* β-Si3N4, complex formed by a Mg-for-Si substitution and an O-for-N substitution, in its lowest form at each charge: DFT-HSE06 (remark: the supercell may bias an open shell's anisotropy; not checked against measurements) thermodynamic transition level ε(+1/0) relative to the valence band maximum at a hydrostatic volumetric strain of -1.5% 0.015 eV, thermodynamic transition level ε(+1/0) relative to the valence band maximum at a hydrostatic volumetric strain of +1.5% 0.042 eV, ε(+1/0) − E_VBM at +2% biaxial (001) strain 0.058 eV, thermodynamic transition level (+1/0) relative to the valence band maximum, uniaxial stress along [100] giving -1% strain, energetically preferred orientation 0.043 eV, thermodynamic transition level (+1/0) relative to the valence band maximum, uniaxial stress along [100] giving +1% strain, energetically preferred orientation 0.071 eV
* 3C-SiC [F-43m], missing C atom, in its lowest form at each charge: DFT-HSE06 (remark: not checked against measurements) thermodynamic transition level ε(+1/0) relative to the valence band maximum at a hydrostatic volumetric strain of -1.5% 1.764 eV, thermodynamic transition level ε(+1/0) relative to the valence band maximum at a hydrostatic volumetric strain of +1.5% 1.802 eV, charge transition level ε(+1/0) relative to the VBM at -2% biaxial strain in the (001) plane, most favorable defect orientation 1.393 eV, charge transition level ε(+1/0) relative to the VBM at +2% biaxial strain in the (001) plane, most favorable defect orientation 1.549 eV, thermodynamic transition level (+1/0) relative to the valence band maximum, uniaxial stress along [110] giving -1% strain, energetically preferred orientation 1.636 eV, thermodynamic transition level (+1/0) relative to the valence band maximum, uniaxial stress along [110] giving +1% strain, energetically preferred orientation 1.722 eV
* GaN, Sb-for-Ga substitution, in its lowest form at each charge: DFT-HSE06 (remark: not checked against measurements) thermodynamic transition level ε(+1/0) relative to the valence band maximum at a hydrostatic volumetric strain of -1.5% 2.779 eV, thermodynamic transition level ε(+1/0) relative to the valence band maximum at a hydrostatic volumetric strain of +1.5% 2.727 eV, ε(+1/0) − E_VBM at -2% biaxial (001) strain 2.631 eV, ε(+1/0) − E_VBM at +2% biaxial (001) strain 2.792 eV, CTL (+1/0) referenced to the valence band edge at -1% strain, uniaxial loading along [100] 2.695 eV, CTL (+1/0) referenced to the valence band edge at +1% strain, uniaxial loading along [100] 2.752 eV
* monoclinic HfO2, complex formed by a Si-for-Hf substitution and the O self-interstitial, in its lowest form at each charge: DFT-HSE06 (remark: the supercell may bias an open shell's anisotropy; not checked against measurements) thermodynamic transition level ε(+1/0) relative to the valence band maximum at a hydrostatic volumetric strain of -1.5% 1.253 eV, thermodynamic transition level ε(+1/0) relative to the valence band maximum at a hydrostatic volumetric strain of +1.5% 1.063 eV, ε(+1/0) − E_VBM at -2% biaxial (001) strain 1.349 eV, ε(+1/0) − E_VBM at +2% biaxial (001) strain 0.906 eV, CTL (+1/0) referenced to the valence band edge at -1% strain, uniaxial loading along [100] 1.189 eV, CTL (+1/0) referenced to the valence band edge at +1% strain, uniaxial loading along [100] 1.105 eV